Calculated properties

Bromine replacing sulfur (Br_S) (6-fold site) in CuCrS2 [R3m] (1 in 14) was studied in GGA-PBE (remark: doubtful: the moment doesn't fit the electron count, so bands are partly filled on this k-mesh), where its net μ_spin per cell equals 21.51 μ_B and its maximum local spin moment equals 2.968 μ_B.

Within GGA-PBEsol, phosphorus replacing selenium (P_Se) in a sheet of ordered InSe0.5S0.5 (1 in 9) is found to have a net μ_spin per cell of 1 μ_B and a maximum local spin moment of 0.258 μ_B.

Within GGA-PBEsol, Al substituting for Si (site 2 of 5) in Si5GeN8 [Cc] (1 in 10) (remark: doubtful: the cell isn't fully relaxed) is found to have a net μ_spin per cell of 0.499 μ_B and a maximum local spin moment of 0.127 μ_B.

Within PBEsol+D3, a neutral Bi interstitial in BiTeCl [P63mc] (under -1% of biaxial strain in the (0001) plane (on the ordered crystal's own axes), 24-atom cell) (remark: doubtful: the moment doesn't fit the electron count, so bands are partly filled on this k-mesh) is found to have a net μ_spin per cell of 0.808 μ_B and a maximum local spin moment of 0.355 μ_B.

Within LDA, C substituting for N (site 1 of 8) in Ge2SiN4 [Pm] (1 in 16) (remark: doubtful) is found to have a net μ_spin per cell of 0.499 μ_B and a maximum local spin moment of 0.175 μ_B.

Within GGA-PBEsol, magnesium replacing lithium (Mg_Li) (next to 2 Br and 4 Cl) in ordered LiCl0.5Br0.5 [P4/mmm] (1 in 16) is found to have a net μ_spin per cell of 0.948 μ_B and a maximum local spin moment of 0.183 μ_B.

Tellurium replacing bromine (Te_Br) in Na4PBr [R-3m] (1 in 4) was studied in GGA-PBEsol (remark: doubtful: the moment doesn't fit the electron count, so bands are partly filled on this k-mesh), where its net μ_spin per cell equals 0.778 μ_B and its maximum local spin moment equals 0.077 μ_B.

Tin replacing gallium (Sn_Ga) (next to 1 As and 3 P) in Ga3PAsSb [P3m1] (1 in 12) was studied in GGA-PBE (remark: doubtful), where its net μ_spin per cell equals 0.197 μ_B and its maximum local spin moment equals 0.024 μ_B.

Within r2SCAN+rVV10, strontium replacing yttrium (Sr_Y) in LaYO3 [R32] (1 in 6) is found to have a net μ_spin per cell of 1 μ_B and a maximum local spin moment of 0.143 μ_B.

Within GGA-PBE, a neutral missing niobium atom (V_Nb) in 2H-LiNbS2 (32-atom cell) (remark: doubtful) is found to have a net μ_spin per cell of 0.002 μ_B and a maximum local spin moment of 0.000 μ_B.

Within vdW-DF-C09, a neutral missing yttrium atom (V_Y) in M'-YTaO4 (24-atom cell) is found to have a net μ_spin per cell of 3 μ_B and a maximum local spin moment of 0.495 μ_B.

Cadmium replacing thallium (Cd_Tl) in TlPF6 [R-3m] (under -1% of biaxial strain in the (0001) plane (on the ordered crystal's own axes), 1 in 4) was studied in GGA-PBEsol, where its net μ_spin per cell equals 1 μ_B and its maximum local spin moment equals 0.499 μ_B.

A neutral Ge vacancy in a sheet of GeSb2SeTe3 (28-atom cell) was studied in WC, where its net μ_spin per cell equals 0.059 μ_B and its maximum local spin moment equals 0.011 μ_B.

Gallium replacing hafnium (Ga_Hf) in Mg2HfSiO6 [R3] (1 in 4) was studied in GGA-PBE, where its net μ_spin per cell equals 1 μ_B and its maximum local spin moment equals 0.084 μ_B.

A neutral missing carbon atom (V_C) in CaC2-type SrC2 (24-atom cell) was studied in GGA-PBEsol, where its net μ_spin per cell equals 2.001 μ_B and its maximum local spin moment equals 0.762 μ_B.

A neutral missing indium atom (V_In) (site 5 of 5) in ordered InP0.8As0.2 [Cm] (30-atom cell) was studied in GGA-PBEsol (remark: doubtful: the moment doesn't fit the electron count, so bands are partly filled on this k-mesh), where its net μ_spin per cell equals 0.556 μ_B and its maximum local spin moment equals 0.080 μ_B.

Within TPSS, tellurium replacing antimony (Te_Sb) in Na9Sb2P [C2/m] (1 in 4) (remark: doubtful) is found to have a net μ_spin per cell of 0.002 μ_B and a maximum local spin moment of 0.000 μ_B.

Neutral antisite aluminum on the arsenic sublattice (Al_As) in ordered In0.5Al0.5P0.5As0.5 [Cc] (32-atom cell) was studied in AM05 (remark: doubtful: the moment doesn't fit the electron count, so bands are partly filled on this k-mesh), where its net μ_spin per cell equals 0.946 μ_B and its maximum local spin moment equals 0.073 μ_B.

Within GGA-PBEsol, a neutral S interstitial in MnCr2S4 [Fd-3m] (28-atom cell) is found to have a net μ_spin per cell of 3.999 μ_B and a maximum local spin moment of 3.916 μ_B.

Cl substituting for O in TiO2 [Fd-3m] (1 in 16) was studied in r²SCAN, where its net μ_spin per cell equals 1 μ_B and its maximum local spin moment equals 0.322 μ_B.

Phosphorus replacing sulfur (P_S) in ordered GaSe0.5S0.5 [P-6m2] (12.5% P) was studied in LDA (remark: doubtful: the moment doesn't fit the electron count, so bands are partly filled on this k-mesh), where its net μ_spin per cell equals 0.545 μ_B and its maximum local spin moment equals 0.120 μ_B.

A neutral missing arsenic atom (V_As) (site 1 of 2) in Mg6As2BiSb [C2] (30-atom cell) was studied in LDA (remark: doubtful: the moment doesn't fit the electron count, so bands are partly filled on this k-mesh), where its net μ_spin per cell equals 0.750 μ_B and its maximum local spin moment equals 0.028 μ_B.

Within AM05, a neutral missing zinc atom (V_Zn) in K3ZnH5 [I4/mcm] (36-atom cell) is found to have a net μ_spin per cell of 2 μ_B and a maximum local spin moment of 0.025 μ_B.

Mercury replacing sodium (Hg_Na) in soda niter (NaNO3) (1 in 8) was studied in PBEsol+D3, where its net μ_spin per cell equals 1 μ_B and its maximum local spin moment equals 0.337 μ_B.

Neutral antisite selenium on the potassium sublattice (Se_K) in K2Se [I4/mmm] (under +1.5% of biaxial strain in the (001) plane, 24-atom cell) was studied in LDA, where its net μ_spin per cell equals 1 μ_B and its maximum local spin moment equals 0.445 μ_B.

Magnesium replacing aluminum (Mg_Al) (site 2 of 2) in LaAlO3 [Cmcm] (1 in 6) was studied in r²SCAN, where its net μ_spin per cell equals 1 μ_B and its maximum local spin moment equals 0.187 μ_B.

Within PBE+D3(BJ), a neutral C interstitial in SnSi2C3 [I-4m2] (30-atom cell) (remark: doubtful: the moment doesn't fit the electron count, so bands are partly filled on this k-mesh) is found to have a net μ_spin per cell of 0.885 μ_B and a maximum local spin moment of 0.297 μ_B.

Phosphorus replacing sulfur (P_S) (next to 3 Zr) in ordered Zr0.5Ti0.5S2 [P-3m1] (1 in 16) was studied in LDA (remark: doubtful), where its net μ_spin per cell equals 0.310 μ_B and its maximum local spin moment equals 0.059 μ_B.

Within GGA-PBE, In substituting for Zn in ZnGa2Se4 [I-4] (under +3% of biaxial strain in the (001) plane, 1 in 5) (remark: doubtful) is found to have a net μ_spin per cell of 0.249 μ_B and a maximum local spin moment of 0.053 μ_B.

Within GGA-PBEsol, N substituting for O (site 4 of 6) in La3YO6 [P3m1] (1 in 18) is found to have a net μ_spin per cell of 1 μ_B and a maximum local spin moment of 0.579 μ_B.

Within GGA-PBEsol, titanium replacing scandium (Ti_Sc) (site 1 of 2) in YSc2InN4 [P4mm] (1 in 8) (remark: doubtful) is found to have a net μ_spin per cell of 0.474 μ_B and a maximum local spin moment of 0.163 μ_B.

Lead replacing aluminum (Pb_Al) in ordered Ga0.75Al0.25P0.5As0.5 [P1] (1 in 4) was studied in r²SCAN, where its net μ_spin per cell equals 1 μ_B and its maximum local spin moment equals 0.108 μ_B.